DFT results

PbB₂SnO₆ (R3̄) / PBEsol / m_e*: 0.50 mₑ